DFT results

| Crystal | Space group | System | Method | Result |
|---|---|---|---|---|
| Ta2ZrSi6 | C222 | - | r2SCAN | volume 15 Å³/atom |
| AgCuGa2TeS3 | Cm | - | r2SCAN | volume 22 Å³/atom |
| Ac₄AsBr₂H₄P | C2/m | - | PBEsol | transverse speed of sound in a polycrystal 2.266 km/s; elastic Debye temperature 267.6 K |
| CaMgSeS | Amm2 | -2.4% uniaxial strain along [010] | r2SCAN | lowest optical phonon at the zone centre (negative if imaginary) -118.5 cm⁻¹ |
| HgS₃TeZn₃ | Pmm2 | lattice fixed to that of Cd₃HgS₃Te | LDA | density of states within about 0.2 eV of the Fermi level 0.049 states/eV per atom |
| BaCu₂Ge₂La | P4mm | - | r2SCAN | resistivity times mean free path, ρλ (along c) 310.5 10⁻¹⁶ Ω m² |
| NOSb | P3₂ | - | PBEsol | calculated smallest direct gap 1.078 eV |
| magnesium gallium selenide (MgGa₂Se₄) | P4̄2m | - | r²SCAN-L | mean electron effective mass 0.18 m_e |
| TiCu2Al | Fm-3m | +0.8% biaxial strain in the (001) plane | MS0 | calculated band gap 0.0 eV |
| RbTaF3 | Pm-3m | -0.75% biaxial strain in the (001) plane | PBEsol | lowest optical phonon at the zone centre (negative if imaginary) 71.84 cm⁻¹ |
| AsMgPSn | Cc | - | HSE06 | formation energy -0.4 eV/atom |
| MnO₆Pd₂Pt | Cmmm | - | HSE06 | formation energy -0.7 eV/atom |
| Ga₂GeTe | I4̄2d | - | PET-OMat-S (machine-learned potential) | volume 28 Å³/atom |
| Ca₂Cl₂Te | P3̄m1 | - | HSE06 | calculated band gap 3.6 eV |
| Ca₂CdNSb | P4/mmm | - | optB86b-vdW | density of states within about 0.2 eV of the Fermi level 0.116 states/eV per atom |
| Bi₄GeSnZn₂ | I4̄ | - | SevenNet-l3i5 (machine-learned potential) | shear modulus (Hill average) 3.95 GPa; Young's modulus (Hill average) 11.42 GPa; elastic constant C11 40.38 GPa; elastic constant C12 32.50 GPa; elastic constant C13 33.33 GPa; elastic constant C33 44.00 GPa |